Calculated properties

## Al3InAs4 (P-43m, #215), Cu_In, ordered alloy
r²SCAN results
Bader charge of the Cu atom in charge state -2: 0.21 e

## the gas-phase insertion Si(CH3)3(N(CH3)2) + SiHCl → CH3N(CH3)Si(CH3)2SiHClCH3
transition-state theory with Eckart tunneling on ωB97M-V//ωB97X-D3(BJ) results
remark: this method missed its lab check on rates; may be far slower at low pressure
decadic logarithm of the reaction rate constant in cm³ per molecule per second at 100 °C in the high-pressure limit: -24.0
decadic logarithm of the reaction rate constant in cm³ per molecule per second at 200 °C in the high-pressure limit: -22.3
decadic logarithm of the reaction rate constant in cm³ per molecule per second at 300 °C in the high-pressure limit: -21.1
decadic logarithm of the reaction rate constant in cm³ per molecule per second at 400 °C in the high-pressure limit: -20.3

## gaseous GaH2(OMe), name: dihydrido(methoxo)gallium
G0W0@ωB97X-D3(BJ)//ωB97X-D3(BJ) results
electron binding energy of occupied level 1, numbered downward from the highest with degenerate levels taken together: 10.5 eV

## gaseous ZrCpBr3, name: tribromo(cyclopentadienyl)zirconium
binary-encounter-Bethe (BEB) theory on G0W0 levels//ωB97X-D3(BJ) results
remark: not checked against measurements
maximum total ionisation cross section by electron impact: 28.8 Å²
E(σ_max) for electron-impact ionization: 66 eV

## reaction Rh(CH2CHCHCH2)(Cp)* + O* → Rh(CH2CHCCH2)(Cp)* + OH* on Rh(111) precovered with 10.2 O per nm², simulation cell of 1.57 nm² in the surface plane
optB88-vdW//rev-vdW-DF2 results
remark: the same calculation in rev-vdW-DF2 missed its lab check on clean surfaces' barriers; an adsorbate's ring lies on the surface, and has nearly left its metal; the barrier may be too high, as the path starts above the reactants' lowest state
E_act vs. separately adsorbed reactants: 1.82 eV

## 3C-SiC (F-43m), C on Si's site next to a vacancy of Si, 3C polytype, charge -1, spin 3/2, about Cs symmetry, nucleus: C with 3 Si at 1.83 Å, 3.62 Å from the atom with the most spin
r2SCAN on HSE06 geometries results
remark: in a test radical the isotropic part was over 25% off the all-electron value
¹³C Fermi contact term a: 58.6 MHz
axial component b of the carbon-13 hyperfine tensor (A∥ = a + 2b): 16.7 MHz

## SiMe4 adsorbed on fluorinated bixbyite In2O3(111), with 3.4 bridging F per nm², associative (non-dissociative) adsorption at 0.56 nm⁻²
rev-vdW-DF2//r2SCAN+rVV10 results
remark: not checked against measurements
adsorption energy (negative if bound): -0.52 eV

## Al adatom (on S face) on free-standing Janus 2H-MoSSe monolayer
r2SCAN+rVV10 + spin-orbit coupling results
remark: depends on the cell's size; a carrier spreads over the cell; such values missed their lab check
(1+/0) donor level above the valence band: 1.19 eV
(1+/0) donor level below the conduction band: 0.41 eV
defect level ε(+1/0) with respect to the vacuum level: -4.62 eV

## α-cristobalite SiO2(101) slab with single (Q3) silanols at a coverage of 4.9 nm⁻², surface O atom (bonded to Si, and to Si of the adsorbate; 0.3 Å below the adsorbate-free surface's top heavy atom) beside the adsorbed product of the step O-SiH3* + H2O2 → O-SiH2(OOH)* + H2 (earlier: SiH3(NiPr2) binds at O-H and loses NiPr2 as HNiPr2), coverage = 0.61/nm2
HSE06 ΔSCF on r2SCAN+rVV10 geometries results
remark: its lab check passed, but had no case like this; the product may have lower forms
O 1s core ionization energy (relative to the vacuum level of the surface with no adsorbate, calibrated using one experimental peak): 538.01 eV
O 1s chemical shift referenced to the substrate's own O 1s line: 0.06 eV

## amorphous ternary oxide containing indium and gallium in a mole ratio of 1 to 1, In atom (neighbours O at 2.07, 2.07, 2.10 and 2.19 Å; H at 1.90 Å; nearest metal Ga at 3.29 Å; 1.9 Å from the defect) at an O vacancy holding two H (charge 0; as two H on metals; the missing O was bonded to 3 In and 1 Ga; nearest metals In at 1.9 Å, In at 2.1 Å, Ga at 2.4 Å, In at 2.5 Å and In at 3.9 Å)
LAK ΔSCF on r2SCAN geometries results
remark: not checked against measurements; a learned potential made the glass
In 3d binding energy relative to the average for indium in the defect-free film: 0.07 eV

## near-interface O vacancy in Al2O3/Al0.25Ga0.75N(0001), 2.7 Å into the amorphous Al2O3 from interface 1, the Ga face, (0001), of Al0.25Ga0.75N against Al2O3, total charge +2, reaction: H in the O vacancy + H on a nearby anion → the vacancy + H2
r²SCAN results
remark: one path at one site in one model; the products have a lower arrangement; only H's modes are counted, with one too many at the saddle; not checked against measurements
ΔZPE of the forward barrier for H: -0.059 eV
change in forward barrier height due to zero-point energy, deuterated: -0.042 eV
zero-point contribution to the barrier of the back reaction with hydrogen: -0.022 eV
ZPE(transition state) − ZPE(final state) for deuterium: -0.016 eV
change in reaction energy due to zero-point energy, for hydrogen: -0.037 eV
ZPE correction to the reaction energy (D): -0.026 eV

## gas-phase dissociative ionization e⁻ + BBr3(NHMe2) → BBr2(NHMe2)⁺ + Br + 2 e⁻
r2SCAN-D4//ωB97X-D3(BJ) results
remark: not checked against measurements
Eth (thermochemical, 0 K): 9.43 eV

## a-SiOCN containing 11 at.% H (Si40O40N18C10H14 cell), reaction Si-C + HCl → Si-Cl + H-C of one molecule with one Si-C bond, single typical site: bond length 1.88 Å, Si under attack with 2 O and 2 C neighbors, departing C with 2 H and 2 Si neighbors and angles to the bond of 106°, 107° and 120°
r2SCAN on r2SCAN+rVV10 geometries results
remark: the same calculation in r2SCAN+rVV10 missed its lab check on reaction energies; the glass is a bond-switching model
energy of the product minus that of the free molecule plus the empty glass: 0.19 eV

## initially clean Ag(111) after adsorption of 13.9 H atoms per nm², removal of one surface atom as AgH(g), lateral cell area of 0.86 nm²
RPBE//r2SCAN+rVV10 results
remark: not checked against measurements; an upper bound
energy cost of removal at the easiest site found, with any ligands abstracted from the surface: 1.58 eV

## Ir interstitial in a-Nb2O5, net charge +3, mean of per-cell minimum-energy sites
r²SCAN results
remark: this method missed its lab check; a learned potential made the glass
shortest Ir–X distance (X = any atom): 1.99 Å

## unpassivated W(110) surface, reaction Et* + H* → C2H6 (ligand's removal by adsorbed hydrogen; following C2H6 → Et* + H*), 1.13 nm² slab cell
RPBE//r2SCAN+rVV10 results
remark: not checked against measurements
reaction energy ΔEr to the isolated products: 0.08 eV
reaction energy to the adsorbed products, before desorption: 0.34 eV
desorption energy of the gas-phase product: -0.25 eV

## Zn monomer at a B step, the kind with triangular microfacets, on Zn(0001)
RPBE results
remark: the same calculation in r2SCAN+rVV10 missed its lab check on barriers
upper-terrace diffusion barrier (hopping): 0.013 eV
Ea for hopping along the step foot: 0.199 eV
hopping barrier for interlayer transport down the step, measured from the upper-edge site: 0.007 eV
Ehrlich–Schwoebel barrier for hopping (step-descent saddle energy minus terrace saddle energy): -0.006 eV
interlayer diffusion barrier by the exchange (push-out) mechanism, from the upper step edge: 0.171 eV
Ehrlich–Schwöbel barrier via atomic exchange (saddle-point energy at the step minus that on the terrace): 0.158 eV

## Fe-doped wurtzite GaN with Fe on 16.7% of cation sites, stress-free, Ga40Fe8N48 SQS supercell, one configuration, monodomain
r2SCAN+rVV10 results
remark: not checked against measurements; an electronic state is unsure
C11: 340 GPa
C12: 140 GPa
C13: 109 GPa
C33: 372 GPa
C44: 87 GPa

## polar Pca2₁ HfO2 containing La on 6.25% of cation sites together with compensating O-site vacancies on 1.56% of O sites, Hf30La2O63 SQS (one configuration), (001) film strained biaxially by 0%, collective polarization reversal, anions crossing the cation planes, Pbcm-mediated
r2SCAN+rVV10 results
remark: not checked against measurements
transition-state energy for polarization switching, relative to the initial polar state: 155.4 meV per formula unit
total energy change on polarization reversal with the dopant configuration frozen: 5.8 meV per formula unit
c-axis spontaneous polarization, half the polarization change on switching: 66.5 μC/cm²

## rutile (TiO2), Ru_Ti, spin magnetic moments of 3 and 2 μB in charge states +1 and 0, respectively, metastable in charge state +1
HSE results
remark: depends on the cell's size; the host also self-traps holes; such barriers missed their lab check, and real ones can be far lower
classical hole trapping barrier from configuration-coordinate potential energy curves, defect charge 0 before capture: 0.17 eV
hole capture barrier from Marcus theory (initial charge state 0): 0.16 eV

## reaction 1/2 [Cu(iPr-amd)]2(g) → Cu(s) + 1/2 HiPr-amd(g) + 1/2 CH3CH(CH3)NC(CH3)NC(CH3)CH3(g), HiPr-amd: N,N'-diisopropylacetamidine, iPr-amd: N,N'-diisopropylacetamidinate
ωB97M(2) with measured sublimation enthalpies results
remark: the same calculation in ωB97M-V missed its lab check
enthalpy of reaction at 298 K: 0.32 eV

## NO on a Si0.5Ge0.5(100) slab with Si-bound OH and Ge-bound H on each dimer, on alternating sides of the row, associative (non-dissociative) adsorption at 0.82 nm⁻²
r2SCAN+rVV10 results
remark: one random arrangement of the alloy; at best metastable, as a reacted form is lower in r2SCAN+rVV10
deformation energy of the substrate: 0.02 eV
ΔE_def of the adsorbate: 0.01 eV
adsorbate-slab interaction energy, excluding deformation energies: -0.29 eV
E_ads,nl (nonlocal dispersion part of the adsorption energy): -0.15 eV
ZPE change on adsorption: 0.02 eV
largest harmonic wavenumber of the adsorbed species: 1797 1/cm

## B on Ta's site in amorphous TaB2, mean over sites
PBEsol on r2SCAN geometries results
remark: not checked against measurements; a learned potential made the glass; some hops differ from the host atom's; sites were chosen for an easy hop of the host's atom
dopant–vacancy pair binding energy, adjacent Ta vacancy, positive if attractive: -0.01 eV

## Mo3Si (Pm-3n, #223), Rh diffusing by the vacancy mechanism, on the Mo sublattice, in a pair with one Mo vacancy
optB86b-vdW on r2SCAN geometries results
remark: the same calculation in r2SCAN missed its lab check; an upper bound
Ea for diffusion at constant cv: 2.04 eV